Q: What does r2SCAN, from the optical spectrum give for rutile-type RhO₂?
A: The Drude plasma energy ħω_p is 3.11 eV.

Task: estimate the r2SCAN+rVV10, from the optical spectrum result for CuSe2 in Pnnm.
Answer: Drude plasma energy ħω_p 4.78 eV
Measurements on CuSe2 (phase not stated) find a plasma energy of 5.4 eV (approximate, free-carrier part with interband transitions removed, reflectivity Drude-oscillator fit).

Q: What does PBEsol, from the optical spectrum give for YPd₂Al in #225 (wavelength: 633, thickness: 10)?
A: The Drude plasma energy ħω_p is 5.69 eV.

Task: estimate the r2SCAN+rVV10, from the optical spectrum result for 1T-Nb2CS2 in P-3m1.
Answer: Drude plasma energy ħω_p 3.88 eV

Q: What does r2SCAN+rVV10, from the optical spectrum give for Na₃TlSe in #139?
A: The Drude plasma energy ħω_p is 4.21 eV.

Task: estimate the r2SCAN+rVV10, from the optical spectrum result for RaAc₂Te₃S₃ in #12.
Answer: Drude plasma energy ħω_p 5.25 eV

Task: estimate the r2SCAN, from the optical spectrum result for Li₃Pb₄ in #123.
Answer: Drude plasma energy ħω_p 9.05 eV

Q: What does r2SCAN, from the optical spectrum give for CaZnAl in #74?
A: The Drude plasma energy ħω_p is 5.27 eV.

Q: What does r2SCAN, from the optical spectrum give for YB12 in Fm-3m (wavelength: 633, thickness: 10)?
A: The Drude plasma energy ħω_p is 5.36 eV.

Task: estimate the r2SCAN, from the optical spectrum result for LiCaAu₂ in #225.
Answer: Drude plasma energy ħω_p 6.03 eV

Task: estimate the r2SCAN, from the optical spectrum result for Nb6AlSn in Pm-3.
Answer: Drude plasma energy ħω_p 3.78 eV

Q: What does PBEsol, from the optical spectrum give for Sc₃MgZr₄Pt₈ in #221 (wavelength: 633, thickness: 10)?
A: The Drude plasma energy ħω_p is 5.59 eV.

Q: What does r2SCAN, from the optical spectrum give for Cs₃AuHg in #161 (wavelength: 633, thickness: 200)?
A: The Drude plasma energy ħω_p is 1.32 eV.

Q: What does r2SCAN, from the optical spectrum give for RbPd₄Si₄ in #87?
A: The Drude plasma energy ħω_p is 3.35 eV.

Q: What does r2SCAN, from the optical spectrum give for Ca2In3Al in P3m1?
A: The Drude plasma energy ħω_p is 2.13 eV.

Q: What does r2SCAN, from the optical spectrum give for In₄NbMoS₄ in #187?
A: The Drude plasma energy ħω_p is 5.60 eV.

Q: What does r2SCAN+rVV10, from the optical spectrum give for Li₃Cu₄S₄ in #10?
A: The Drude plasma energy ħω_p is 2.17 eV.

Q: What does r2SCAN+rVV10, from the optical spectrum give for WOBrF in #71?
A: The Drude plasma energy ħω_p is 3.70 eV.

Task: estimate the r2SCAN+rVV10, from the optical spectrum result for CaIrN in P4/mmm.
Answer: Drude plasma energy ħω_p 6.27 eV

Task: estimate the r2SCAN, from the optical spectrum result for NaCl-type SnSb.
Answer: Drude plasma energy ħω_p 8.68 eV

Task: estimate the r2SCAN, from the optical spectrum result for Cu₃S₈ in #148.
Answer: Drude plasma energy ħω_p 4.17 eV

Q: What does r2SCAN, from the optical spectrum give for Be₂Al₇C in #164?
A: The Drude plasma energy ħω_p is 9.00 eV.

Task: estimate the r2SCAN+rVV10, from the optical spectrum result for CsPa₂S₆ in #123.
Answer: Drude plasma energy ħω_p 2.31 eV

Q: What does r2SCAN, from the optical spectrum give for CaZrSe₂ in #166?
A: The Drude plasma energy ħω_p is 4.30 eV.

Q: What does r2SCAN, from the optical spectrum give for Mg₂Ga in #189?
A: The Drude plasma energy ħω_p is 5.46 eV.

Task: estimate the r2SCAN, from the optical spectrum result for BaMgBi₂ in #139 (wavelength: 633, thickness: 10).
Answer: Drude plasma energy ħω_p 3.16 eV

Task: estimate the r2SCAN+rVV10, from the optical spectrum result for BaPb in #63.
Answer: Drude plasma energy ħω_p 2.13 eV

Q: What does r2SCAN, from the optical spectrum give for Li₂PtSi in #194?
A: The Drude plasma energy ħω_p is 6.87 eV.

Task: estimate the PBEsol, from the optical spectrum result for HfRe in Pm-3m (wavelength: 800, thickness: 10).
Answer: Drude plasma energy ħω_p 7.79 eV

Task: estimate the r2SCAN, from the optical spectrum result for ScIrSn4 in I4/mcm.
Answer: Drude plasma energy ħω_p 3.62 eV

Task: estimate the PBE, from the optical spectrum result for ZrAsS in #129 (wavelength: 633, thickness: 10).
Answer: Drude plasma energy ħω_p 5.07 eV

Task: estimate the r2SCAN, from the optical spectrum result for ThSb in #221.
Answer: Drude plasma energy ħω_p 3.57 eV